DFT results

- monoclinic K4LiInSn3 [Cc]: DFT-r2SCAN cell volume per atom 37 A^3/atom
- tetragonal Co6Rh4Pd9Sn [P4/mmm], double counting: fixed, bands: r2scan, kelvin: 600: r2SCAN+DMFT at 600 K with a fixed double counting, paramagnetic paramagnetic DMFT band gap 0.0 eV, max. long-lived local moment mz (DMFT, PM phase) 1.14 μB, largest single-axis instantaneous local moment from dynamical mean-field theory 1.71 μB
- TbFe2SiC [Cmcm]: DFT-r2SCAN formation energy -0.5 eV atom⁻¹
- trigonal Sc3Ni5Cu7Cd3 [P3m1]: r2SCAN+rVV10 modulus of rigidity (G) 67 GPa, modulus of elasticity in tension 173 GPa
- orthorhombic Mn2ZnSi3 [Amm2]: DFT-HSE06 calculated energy gap 1.8 eV
- (101)-oriented triclinic MoB2O6 surface [P1]: DFT-r2SCAN (remark: perhaps lowered by a distortion) surface energy per unit area 0.9 J m⁻²
- Ca3LaGaSb4 [Cc]: DFT-r2SCAN crystal density 4.79 g/cm^3, formation energy with respect to competing phases 16 meV/atom, cohesive energy Ec 3.67 eV atom⁻¹
- monoclinic CsCe(BO3)(CO3) [Cc]: r2SCAN+rVV10 cell volume per atom 15 A^3/atom
- Nb10V14InSn7H2 [Cmmm]: DFT-r2SCAN formation energy -0.1 eV atom⁻¹
- monoclinic Cs2Zn2Sb4Te9 [C2/m]: HSEsol cell volume per atom 36 A^3/atom
- cubic Sc3BBi [Pm-3m]: DFT-r2SCAN formation energy -0.7 eV atom⁻¹
- monoclinic GaSnTaO6 [P2/c]: r2SCAN+rVV10 crystal density 7.75 g/cm^3, formation energy with respect to competing phases 65 meV/atom, cohesive energy Ec 5.97 eV atom⁻¹
- monoclinic LaNb3Ga2B4 [P2/c], no spin: DFT-r2SCAN cell volume per atom 15 A^3/atom
- MgFeAg2 [I4/mmm]: DFT-r2SCAN highest magnetic moment on any atom 3.08 μB, volume magnetization μ0M 0.51 T, abs((N_↑ − N_↓)/(N_↑ + N_↓)) at EF 42 %, energy change from FM to the most stable non-FM ordering 5 meV per magnetic atom
- triclinic Be2Sb2O7 [P-1]: DFT-PBEsol total magnetic moment per atom 0.0 Bohr magnetons per atom
- (010)-oriented orthorhombic ZrTiCr2SnGe surface [Pmc2_1]: DFT-r2SCAN surface energy per unit area 1.6 J m⁻²